First-principles data

Task: estimate the LAK result for LiCa2Ge3 (Pnnm, No. 58) (crystal structure from r2SCAN, cell edges c, a, b in order of increasing length).
Answer: ballistic conductance per unit area across the (111) plane 0.268 ×10¹⁵ S/m²

Task: estimate the LAK ΔSCF on r2SCAN geometries result for an In atom (with a share of the trapped electrons; neighbours O at 2.15, 2.29, 2.32 and 2.40 Å; nearest metal Zn at 2.73 Å; 2.06 Å from the defect) at an O vacancy (charge 0; the missing O was bonded to 2 In, 1 Ga and 1 Zn; nearest metals In at 2.1 Å, Zn at 2.2 Å, In at 2.3 Å, Ga at 2.4 Å and Zn at 3.3 Å) in amorphous InGaZnO4 (remark: not checked against measurements; a learned potential made the glass).
Answer: In 3d chemical shift in binding energy, referenced to the average of all In sites in the defect-free film -0.51 eV

Q: What does B3LYP-D4/C-PCM give for OH⁻ attack on a Si(GeH3)(OH)2-GeH3 cluster representing SiGe with Si–Ge bond rupture in aqueous medium (microsolvated by 3 extra waters, 1 mol/L etchant, associative route) (remark: this method missed its lab check; ωB97M-V's barriers for Ge and SiGe are far above those from measured etch rates)?
A: The ΔG at 25 °C from the lower to the upper of the two points defining the ωB97M-V barrier is 64.0 kJ/mol.

Q: What does r2SCAN ΔSCF on r2SCAN+rVV10 geometries give for an N atom (in C16H41HfN4; bonded to 2 C and Hf; N-C 1.45 to 1.46 Å, N-Hf 2.08 Å; one of 2 alike) of reacted Hf(NEt2)4 (turned into C16H41HfN4 (with H from the slab, on O)) on am-SiO2 with a surface OH concentration of 4.1 per nm² (adsorbed at a surface density of 0.34 × 10¹⁴ per cm²) (remark: not checked against measurements; one small patch, and a learned potential made the glass; the surface is metastable, as it has a lower form; other products may be lower)?
A: The core-level N 1s binding-energy shift (relative to N bonded to 2 C and Hf in gaseous Hf(NEt2)4) is -0.12 eV, the initial-state part of the N 1s shift (relative to N bonded to 2 C and Hf in gaseous Hf(NEt2)4) is 0.30 eV and the final-state (screening) part of the N 1s shift (relative to N bonded to 2 C and Hf in gaseous Hf(NEt2)4) is -0.42 eV.

Q: What does CCSD(T)//ωB97X-D3(BJ) give for the gas-phase dissociative ionization e⁻ + LaCl2(NMe2) → LaCl(NMe2) + Cl⁺ + 2 e⁻ (remark: not checked against measurements)?
A: The thermochemical threshold Eth(0 K) is 18.21 eV.

Task: estimate the DFT (PBEsol) result for a single Ta adatom on Mo(110) (remark: the same calculation in r2SCAN+rVV10 missed its lab check on metal adatoms).
Answer: adsorption energy relative to the free atom (negative = bound) -7.678 eV

Task: estimate the RPBE//r2SCAN+rVV10 result for the (111) surface of cubic bixbyite Y2O3, initially clean, after substitution of 2 Cl for each of 4.6 O atoms per nm² (cell area 1.94 nm²) (remark: a rebuilt layer, which a real surface needn't reach).
Answer: change in vacuum level on surface modification, aligned to the potential in the slab interior 1.32 eV

Q: What does r2SCAN+rVV10 give for the band of the C-H stretch of CH2 bonded to C and N (the 2nd highest in wavenumber of 3 such; 3 modes per cell) at the reacting site after the step Hf(NEtMe)4 → Hf(NEtMe)3* + NEtMe* on clean β-Si3N4(0001) surface (simulation cell of 1.5 nm²) (remark: the product may have lower forms)?
A: The average length of the stretching bonds is 1.096 Å, the longitudinal Cartesian force constant between the bonded atoms is 28.7 eV/Å² and the contrib. of named motion to band is 74 %.

Q: What does harmonic transition-state theory on RPBE//rev-vdW-DF2 give for CHCHCHCHC* → CHCHCHCH* + C* on Si-terminated TiSi2(111) in the C54 structure (remark: the surface itself rearranges)?
A: The 200 °C forward rate constant, log10(k/s⁻¹) is -0.8, the 300 °C forward rate constant, log10(k/s⁻¹) is 1.5, the 400 °C forward rate constant, log10(k/s⁻¹) is 3.1 and the log10 of the reverse reaction rate per site in s⁻¹ at unit coverages and 300 °C is 7.8.

Task: estimate the LAK + Boltzmann transport with a constant mean free path result for HfOsP (P-62m, No. 189) (DFT-r2SCAN optimised crystal structure) (remark: the same calculation in r2SCAN missed its lab check; a component's sign depends on the scattering that is assumed; so anisotropic that a polycrystal's value can lie far from the mean).
Answer: low-field Hall coefficient R0 for H ∥ a at T = 295 K 0.970 ×10⁻¹⁰ m³/C, ordinary Hall coefficient R0 in the low-field limit (T = 295 K, H ∥ c, negative for electrons) 16.2 ×10⁻¹⁰ m³/C and ordinary Hall coefficient R0 in the weak-field limit at 295 K, averaged over directions (negative for electron-like carriers) 6.05 ×10⁻¹⁰ m³/C

Task: estimate the HSE06//r2SCAN+rVV10 result for the removal of one surface atom as SiH3(g) on H-terminated Si(111) (one H per top Si atom) with 6.9 H per nm² additionally adsorbed (cell area 1.15 nm²) (remark: not checked against measurements; a rebuilt layer, which a real surface needn't reach; an upper bound).
Answer: lowest removal energy found among the sites, with any ligands supplied by the surface 2.22 eV

Q: What does ωB97M-V//ωB97X-D3(BJ) give for the gas-phase dissociative electron attachment e⁻ + AlMe2(GeH3) → AlMe2⁻ + GeH3 (remark: not checked against measurements)?
A: The thermochemical threshold Eth(0 K) is 2.09 eV.

Task: estimate the DFT (PBEsol) result for the Pd interstitial (Pd_i) in wurtzite AlN (P6_3mc, No. 186) (in the lowest-energy configuration along its migration path) (remark: not checked against measurements).
Answer: relaxation volume of the defect with charge 0 16.9 Å3

Q: What does HSE06 hybrid DFT give for F on O's site in amorphous In-Zn oxide (In:Zn = 2:1) (Fermi level at the conduction band minimum, against ½F2 and ½O2) (remark: a learned potential made the glass; not checked against measurements; only 8 of 16 sites gave a value; the sites that gave a value needn't be typical; some sites trap no further electrons; some of its traps are shallow in r2SCAN, and may ionise in a larger cell)?
A: The σ(E_f) over sites, q = -1 is 0.59 eV.

Task: estimate the r2SCAN+rVV10 result for one H2 molecule in amorphous TiSi2O6 (at one cell's lowest site, centred 3.01 Å from the nearest atom of the undisturbed glass, closest contact H to O 2.72 Å, at rest) (remark: a learned potential made the glass).
Answer: net Bader charge on the molecule 0.00 e, bond length of the molecule 0.748 Å, Δr_max of the host atoms 0.06 Å and E_strain (glass) 0.00 eV

Q: What does B3LYP-D4/C-PCM with no outer waters give for Zn(C6H5O2)(H2O)4⁺ (aq) (octahedral, singlet, ligand bound by 1 phenolic O and 1 phenolic OH, protonated at coordinated phenolic O; ligand, in any protonation state: catecholate)?
A: The highest normal-mode frequency (harmonic) is 3827 cm⁻¹.

Q: What does ωB97M(2) with measured sublimation enthalpies and rev-vdW-DF2's formation energy of the solid give for the reaction Ti(N(CH3)2)3Cp(g) + 8 Al(CH3)2Cl(g) + 9/2 H2(g) → Al3Ti(s) + AlCp(g) + 4 Al(CH3)Cl2(g) + 3 CH3NCH2(g) + 12 CH4(g) (remark: the same calculation in ωB97M-V missed its lab check)?
A: The reaction enthalpy ΔH at T = 298 K is -1.80 eV.

Q: What does optB88-vdW//rev-vdW-DF2 give for Al(CH3CH(CH2)CH3)2(acac)* on Al–Sc-terminated Al3Sc(111) (acac: acetylacetonate) (remark: the same calculation in rev-vdW-DF2 missed its lab check on binding energies)?
A: The harmonic-oscillator adsorption free energy at 10 Pa, 200 °C is -0.13 eV, the harmonic-oscillator adsorption free energy at 10 Pa, 300 °C is 0.21 eV and the harmonic-oscillator adsorption free energy at 10 Pa, 400 °C is 0.55 eV.

Q: What does r2SCAN-D4//PBE0-D3(BJ) give for gaseous MoF5 (10 Pa in N2 diluent (100 Pa)) (remark: not checked against measurements; a ground state's spin is unsure)?
A: The log10 of the equilibrium monomer fraction at 100 °C, per formula unit is -1.9, the log10 of the equilibrium monomer fraction at 200 °C, per formula unit is 0.0, the log10 of the equilibrium monomer fraction at 300 °C, per formula unit is 0.0 and the log10 of the equilibrium monomer fraction at 400 °C, per formula unit is 0.0.

Q: What does ωB97M-V//ωB97X-D3(BJ) give for the ionizing collision of an electron with a free S(O)H2 molecule producing S(O)H + H⁺ + 2e (remark: not checked against measurements)?
A: The thermochemical threshold Eth(0 K) is 15.82 eV.

Q: What does B2GP-PLYP-D3(BJ)//ωB97X-D3(BJ) give for the gas-phase dissociation GeMe2Cl → GeMeCl + CH3 (remark: not checked against measurements)?
A: The bond dissociation energy D_0 is 1.70 eV.

Task: estimate the rev-vdW-DF2 result for 2,3-dimethyl-1,3-butadiene adsorbed on bare Cu(111) (molecularly adsorbed at 1.14 per nm²).
Answer: shortest bond from adsorbate C to surface Cu 2.18 Å

Task: estimate the ωB97X-D3(BJ) result for gaseous PtCl(CO)2⁺ (singlet, cation of: dicarbonylchloroplatinum).
Answer: ZPVE 0.499 eV, smallest harmonic wavenumber 70 cm⁻¹ and highest harmonic frequency ω_max 2336 cm⁻¹

Q: What does harmonic transition-state theory on optB88-vdW//rev-vdW-DF2 give for the reaction CH3OH* → CH3O* + H* on Rh(111) precovered with 3.0 CH2CHCH2 per nm² (1.01 nm² cell) (remark: the same calculation in rev-vdW-DF2 missed its lab check on clean surfaces' barriers; any barrier to entering the layer is left out)?
A: The common logarithm of the reaction probability per surface collision from the gas phase at 300 °C, layer blocking not included is -3.5.